Simulation summary

m-HfO2, Y–Y defect pair (Y(Hf)–Y(Hf)), defect charge -1, electron spin 1/2, point symmetry ~C1
functional: HSE06
remark: a lower, rearranged state exists
total spin-up minus spin-down population of the Hf atoms: -0.02 electrons
total spin-up minus spin-down population of the O atoms: 1.03 electrons
total spin-up minus spin-down population of the Y atoms: -0.01 electrons

interstitial H near the interface of pseudomorphic Si on Si0.75Ge0.25(001), 4.1 Å deep in the Si from interface 1, bonds to 2 Si at charge +1 vs. 1 Si at charge -1
functional: HSE06
remark: one site in one model
net spin polarization N↑ − N↓ in charge state 0: 1 μ_B
nearest-neighbor distance of the H atom, to Si, charge state 0: 1.633 Å
intrinsic atomic orbital charge, H atom, q = 0: -0.11 e
Hirshfeld spin on the main spin-bearing atom, Si, q = 0: 0.18 μ_B

α-GaN, As–Cd defect pair (As(N)–Cd(Ga)), charge 0, spin 1/2, about Cs symmetry, nucleus: Cd with 3 N at 2.12 to 2.13 Å and 1 As at 2.47 Å, part of the defect, 2.47 Å from the atom with the most spin
functional: r2SCAN on HSE06 geometries
remark: the isotropic part lacks core polarization
¹¹¹Cd isotropic hyperfine coupling constant: 243 MHz
b(¹¹¹Cd) [A∥ = a + 2b]: -71.8 MHz

amorphous Ga-Zn oxide (Ga:Zn = 5:1), O atom (of a hydroxyl; neighbours Ga at 1.88 Å (which has 5 O), Ga at 2.07 Å (5 O); H at 0.989 Å; 0.99 Å from the defect) at interstitial H (charge -1; as a hydroxyl; nearest metals Ga at 2.3 Å, Ga at 2.6 Å, Ga at 2.7 Å, Zn at 3.0 Å and Ga at 3.2 Å)
functional: LAK ΔSCF on r2SCAN geometries
remark: a learned potential made the glass; metals trap two of the electrons; includes a lasting rearrangement of the glass; without the cell's charged background, about 0.2 eV higher per unit of positive charge
EB(O 1s) − ⟨EB(O 1s, defect-free film)⟩: 0.69 eV

hydroxylated wurtzite ZnO(0001) (5.6 bridging OH/nm²), surface Zn atom (bonded to 3 O; 1.4 Å below the adsorbate-free surface's top heavy atom) beside reacted SiH3(NiPr2) (split into C6H16NSi (on O) and H (on Zn)), at a coverage of 0.92/nm²
functional: HSE06 ΔSCF on r2SCAN+rVV10 geometries
remark: its lab check passed, but had no case like this; the slab has an unscreened polarization field; the slab's own field lowers the top's lines by roughly 0.2 eV against the substrate's; other products may be lower
EB(Zn 2p3/2) − EB(substrate Zn 2p3/2): 0.96 eV

α-cristobalite SiO2(101) with 4.9 single silanols per nm², etch step (*O)SiF3 + HF(g) + NH3(g) → *OH + NH3(g) + SiF4(g) (HF breaking the last Si-O back bond, with NH3 as the proton's relay; once the site has reacted with 2 HF), 1.63 nm² cell
functional: ωB97M-V//r2SCAN+rVV10
remark: not checked against measurements
reaction energy ΔE = E(separated products) − E(separated reactants): -0.10 eV
energy of the adsorbed product state with respect to the separated reactants: -0.94 eV
total desorption energy of both gaseous products: 0.84 eV

unimolecular decomposition [SnH3(NiPr2)]⁺ → SnH3 + [NiPr2]⁺ (rearranged) in the gas phase
functional: ωB97M-V//ωB97X-D3(BJ)
remark: not checked against measurements
energy of dissociation at 0 K: -0.04 eV

reaction Ir(hfac)(CO)2* + O* → Ir(CF3C(O)CC(CF3)O)(CO)2* + OH* on Ir(111) precovered with 5.0 O per nm², 1.61 nm² cell, hfac: hexafluoroacetylacetonate
functional: harmonic transition-state theory on rev-vdW-DF2
remark: this method missed its lab check on clean surfaces' barriers; may be too fast, as any rise to the separated fragments isn't counted
log10 of the forward reaction rate per site in s⁻¹ at unit coverages and 200 °C: -5.6
log10 of the forward reaction rate per site in s⁻¹ at unit coverages and 300 °C: -2.5
log10 of the forward reaction rate per site in s⁻¹ at unit coverages and 400 °C: -0.3